{"compound": "TiIrCoSi", "space_group": "F4̄3m", "system": "As_Si, 1 in 8", "method": "r2SCAN", "remark": "not the ground state", "cell length a [Å]": 5.949, "doped-site bond distance d_avg, averaged over the 8 nearest neighbours [Å]": 2.619, "ΔV_atom/V_atom [%]": 0.804}
{"compound": "PbHf3O7", "space_group": "P21/m", "method": "PBEsol", "enthalpy of formation [eV atom⁻¹]": -3.17}
{"compound": "Ag₂In₂STe₃", "space_group": "C2", "system": "As_S, 1 in 4", "method": "WC", "calculated gap between the highest occupied and lowest unoccupied levels [eV]": 0.000}
{"compound": "Sn₃PtS₅Se₃", "space_group": "Pm", "system": "N_S (site 1 of 5), 1 in 10", "method": "r²SCAN+D3(BJ)-ATM", "net spin magnetic moment per cell [μB]": 1, "maximum spin magnetic moment on a single atom [μB]": 0.763}
{"compound": "DyNiSb₂", "space_group": "P4/nmm", "method": "PBEsol", "cell length a [Å]": 4.300, "cell length c [Å]": 9.243, "ρ [g/cc]": 9.031, "average distance from each atom to its closest neighbor [Å]": 2.795, "min. internuclear distance [Å]": 2.532}
{"compound": "WCoNi2", "space_group": "I4/mmm", "system": "(100) surface, 7.0 Å film", "method": "HSE06", "calculated Eg [eV]": 0.00}
{"compound": "W2TiSiC4", "space_group": "P3m1", "method": "r²SCAN+SOC", "average DOS within approximately ±0.2 eV of the Fermi level [states/eV per atom]": 0.426}
{"compound": "LiZnCl₃", "space_group": "Cmc2₁", "system": "atomically thin sheet, 1 layer", "method": "GLLB-SC", "conduction-band effective mass [m₀]": 0.59}
{"compound": "CaLa₃Pt₂", "space_group": "Pmc2₁", "method": "vdW-DF-cx", "remark": "doubtful: it includes the strain energy of another functional's geometry", "enthalpy of formation [eV atom⁻¹]": -0.75}
{"compound": "(112̄0) ScMoO₂ surface", "space_group": "R3̄m", "system": "9.1 Å film", "method": "r²SCAN+rVV10", "remark": "doubtful: a missing or small moment may come from starting with too little spin, or none", "average DOS within approximately ±0.2 eV of the Fermi level [states/eV per atom]": 0.453}
{"compound": "HfZrSe₃Te", "space_group": "C2/m", "method": "HSE06+D3", "mean atomic volume [A^3/atom]": 27.4}
{"compound": "(100) CdZn₂SeTe₂ surface", "space_group": "I4̄m2", "system": "10.7 Å film", "method": "PET-OMat-S (machine-learned potential)", "γ_surf [J m-2]": 0.21}
{"compound": "In₃Ga₂As₂Sb₃", "space_group": "I4̄m2", "method": "PBEsol", "K0 [GPa]": 50}
{"compound": "HfZrMoS₆", "space_group": "P312", "method": "LDA", "enthalpy of formation [eV atom⁻¹]": -1.51}
{"compound": "Ca4MgS5", "space_group": "Immm", "method": "PBEsol", "Debye temperature (elastic) [K]": 472.4}
{"compound": "TiPtSe₄", "space_group": "C2/m", "system": "atomically thin sheet, 3 layers", "method": "HSE12", "calculated Eg [eV]": 1.26}
{"compound": "CoI₃", "space_group": "C2/m", "system": "atomically thin sheet, 1 layer", "method": "LDA", "calculated minimum direct band gap [eV]": 0.753}
{"compound": "Sc2W2C3", "space_group": "P-1", "system": "Mo substituting for W, 1 in 10", "method": "r2SCAN", "average DOS within approximately ±0.4 eV of the Fermi level [states/eV per atom]": 0.333}
{"compound": "(100) GaAl₂N₃ surface", "space_group": "C2/m", "system": "6.2 Å film", "method": "HSE06", "E_vac − E_VBM [eV]": 5.24}
{"compound": "VCr₂Pt₈", "space_group": "Immm", "method": "vdW-DF2", "net magnetic moment μ [μB/atom]": 0.45}
{"compound": "Ga₆P₃As₂Sb", "space_group": "Pm", "system": "neutral V_P (site 2 of 3), 24-atom cell, from the pure elements", "method": "r2SCAN", "formation energy E_f [eV]": 3.32}
{"compound": "CuAl2-type FeGe₂", "system": "Ta_Ge, 1 in 16", "method": "r²SCAN+rVV10", "ΔE_sub [eV]": -0.12}
{"compound": "LaMnGe", "space_group": "P4/nmm", "system": "neutral V_Ge, 24-atom cell", "method": "PBEsol", "average nearest-neighbor outward relaxation at the defect site [Å]": -0.139, "maximum host-atom displacement [Å]": 0.139}
{"compound": "Zr₂SiGeO₈", "space_group": "I4̄m2", "method": "MACE-MPA-0+D3(BJ) (machine-learned potential)", "Debye temperature (elastic) [K]": 621.4}
{"compound": "(100) In₅GaP₆ surface", "space_group": "C2", "system": "18.5 Å film", "method": "HSE06", "E_vac − E_VBM [eV]": 5.57}
{"compound": "Nb₂Ru₂Au", "space_group": "P4/mbm", "system": "neutral Ru_Nb, 30-atom cell, from the pure elements", "method": "r2SCAN", "formation energy E_f [eV]": 1.53}
{"compound": "Sn₇Ge₇Si₂", "space_group": "P3m1", "system": "In_Ge (site 3 of 7), 1 in 21", "method": "r2SCAN", "cell length a [Å]": 4.273, "cell length c [Å]": 28.17, "doped-site bond distance d_avg, averaged over the 4 nearest neighbours [Å]": 2.738, "ΔV_atom/V_atom [%]": 0.895}
{"compound": "Ag2CuAl", "space_group": "P4mm", "system": "Ga substituting for Al, 1 in 8", "method": "HSE06", "ΔE_sub [eV]": 0.26}
{"compound": "ScPb", "space_group": "Pnma", "method": "r2SCAN", "mean atomic volume [A^3/atom]": 25.2}
{"compound": "V₆PtGa", "space_group": "Pm3̄", "system": "neutral v_Pt, 32-atom cell, from the pure elements", "method": "LDA", "remark": "doubtful: it includes the strain energy of another functional's geometry", "formation energy E_f [eV]": 5.57}
{"compound": "Mg3Ga", "space_group": "P-6m2", "system": "neutral H interstitial, 48-atom cell", "method": "r2SCAN", "remark": "doubtful", "average DOS within approximately ±0.4 eV of the Fermi level [states/eV per atom]": 0.387}
{"compound": "TiNi₂ZnAl₄", "space_group": "I4/mmm", "system": "Mo_Ti, 1 in 4", "method": "HSE06", "average DOS within approximately ±0.4 eV of the Fermi level [states/eV per atom]": 0.243}